- MgPd2Ga in Fm-3m, (110) surface, 8.7 Å film: DFT-LDA (remark: doubtful: it includes the strain energy of another functional's geometry) surface energy 1.30 J/m²
- Al2BP2As in I-4m2, tetragonal, (100)-oriented surface, 9.1 Å slab: mBEEF (remark: doubtful: it includes the strain energy of another functional's geometry) surface energy 0.80 J/m²
- B4CO4 in I-4, tetragonal, (110)-oriented surface, 12.1 Å slab: DFT-LDA (remark: doubtful: it includes the strain energy of another functional's geometry) surface energy 1.56 J/m²
- Ti4HfC2N3 in C2/m, monoclinic, (001)-oriented surface, 9.7 Å slab: r2SCAN+SOC (remark: doubtful: it includes the strain energy of another functional's geometry) surface energy 2.54 J/m²
- CrMo8 in I4/mmm, tetragonal, (100)-oriented surface, 9.3 Å slab: DFT (PBEsol) surface energy 3.42 J/m²
- CdBeSe2 in Pna21, orthorhombic, (100)-oriented surface, 13.5 Å slab: DFT (PBEsol) surface energy 0.39 J/m²
- Ru2Pt2NiAl5 in P4/mmm, (110) surface, 6.4 Å film: r2SCAN meta-GGA surface energy 1.76 J/m²
- ordered PbSe0.5Te0.5 in I41/amd, tetragonal, (110)-oriented surface, 8.9 Å slab: DFT-LDA (remark: doubtful: it includes the strain energy of another functional's geometry) surface energy 0.38 J/m²